| Compound | Space group | System | Method | Computed E$_g$^dir [eV] |
|---|---|---|---|---|
| TlCdInBr6 | P312 | (11-20) surface, 7.0 Å film | HISS | 4.497 |